Compound & System & Functional & Remark & Result \\
\hline
amorphous In-Zn oxide (In:Zn = 5:1) & In atom (bonded to 5 O and 1 H; to 6 O without the defect; 2.29 Å from the defect) at an O vacancy holding two H (charge +2; as one H on metal and a hydroxyl; the missing O was bonded to 3 In; nearest metals In at 2.0 Å, In at 2.3 Å, In at 2.7 Å, Zn at 2.8 Å and In at 3.5 Å) & HSE06 on r2SCAN geometries & such values missed their lab check, which had only other elements; a learned potential made the glass & ¹¹⁵In quadrupolar coupling constant C_Q -336 MHz \\
amorphous gallium zinc oxide (5:1 Ga:Zn) with one O replaced by N & - & HSE06 hybrid DFT & a learned potential made the glass; not checked against measurements, and a related check on crystals missed & width (standard deviation) of the distribution over sites of V_O filling energies (from half a molecule of N2, charge going from 0 to -1, E_F = E_CBM) 0.42 eV \\
amorphous In-Zn oxide (In:Zn = 2:1) & O atom (neighbours In at 2.10 Å (which has 6 O), In at 2.11 Å (6 O), Zn at 2.14 Å (5 O), In at 2.18 Å (4 O); 2.85 Å from the defect) at an O vacancy holding one H (charge 0; as H on metal; the missing O was bonded to 2 In and 1 Zn; nearest metals In at 2.1 Å, In at 2.2 Å, Zn at 2.8 Å, In at 3.5 Å and Zn at 3.7 Å) & LAK on r2SCAN geometries & not checked against measurements; a learned potential made the glass; it may ionize in a larger cell; this form is never the stable one in HSE06 & contact hyperfine parameter for O-17 -80.0 MHz; ¹⁷O HFC tensor principal value of least magnitude -68.0 MHz; principal value of A(¹⁷O) with the second-largest magnitude -69.0 MHz; largest-magnitude principal component of the oxygen-17 hyperfine interaction -103 MHz \\
the reaction CH3OH* → CH3O* + H* on Rh(111) precovered with 11.9 O per nm² & 1.01 nm² cell & harmonic transition-state theory on RPBE//rev-vdW-DF2 & - & 200 °C forward rate constant, log10(k/s⁻¹) -1.9; 300 °C forward rate constant, log10(k/s⁻¹) 0.7; 400 °C forward rate constant, log10(k/s⁻¹) 2.5; log10 of the backward rate constant in site⁻¹ s⁻¹ at 300 °C and unit coverages 10.9; log10(s_r) at 300 °C, with s_r the reactive sticking coefficient without blocking by the layer -15.7 \\
regular Si-Si bond + F, near the SiO2/Si0.5Ge0.5(001) interface (Si0.5Ge0.5 relaxed) & 0.7 Å into the Si0.5Ge0.5 from interface 2 & r2SCAN meta-GGA & one site in one model; a metastable level in HSE06; the same calculation in HSE06 missed its lab check & +1/0 CTL relative to the Si0.5Ge0.5 VBM 0.18 eV \\
orthorhombic Hf0.5Zr0.5O2(100) on amorphous SiO2 & Hf atom (bonded to 1 N at 2.00 Å and 5 O at 2.00 to 2.31 Å; bonded to the added N; 0.6 Å into the orthorhombic Hf0.5Zr0.5O2 from the interface) at an O vacancy with added N (charge -1; 0.8 Å into the orthorhombic Hf0.5Zr0.5O2 from the interface) in a stack & r2SCAN ΔSCF on HSE06 geometries & atoms' shifts narrowly missed their lab check; one small model of the interface; the alloy is an ordered stand-in; the frozen core made Hf's shifts 21% too large in test molecules & ΔE_B(Hf 4f) relative to the same atom in the defect-free system -0.97 eV \\
aqueous cleavage of the Si-Si bond of SiF2-Si on an edge of a ten-atom cage cut from silicon and capped with H, as on a (100) face (a cluster model of silicon) by acid hydrolysis with H3O⁺ & 3 further explicit waters, etchant at 1 mol/L, an alternative to the lowest path found, associative path & r2SCAN-D4/SMD//B3LYP-D4 & this method missed its lab check; rough, as a constrained structure stands in for a saddle; probably too high, as the hydronium must stay beside the bond & activation free energy at 25 °C (largest rise from the reactants or any earlier minimum) 135.0 kJ/mol \\
one Si atom replacing C in the vicinity of the Al2O3/4H-SiC(0001) interface & 3.2 Å into the 4H-SiC from interface 2, the C face, (000-1), of 4H-SiC against Al2O3, at a site bonded to 4 Si & HSE06 hybrid DFT & one site in one model; one charge is only metastable; this method missed its lab check & ε(+2/+1) − E_VBM, 4H-SiC -0.18 eV; thermodynamic charge-transition level ε(+2/+1) below the conduction-band minimum of 4H-SiC 3.31 eV; Fermi level above the amorphous Al2O3 VBM at which charge states +2 and +1 have equal formation energy 2.33 eV; E_C − E_t (+2/+1, a-Al2O3) 3.10 eV \\